Simulation summary

formula & symmetry & functional & enthalpy of formation [eV atom⁻¹] \\
\hline
ThMnSi3 & I4mm & GGA-PBE & -0.54 \\
NaAgCrO4 & I-4 & GGA-PBE & -1.50 \\
LiCuGe3Te4 & P3m1 & r2SCAN+D4 & -0.17 \\
ordered AgTe0.5S1.5 & Cc & HSEsol & -0.09 \\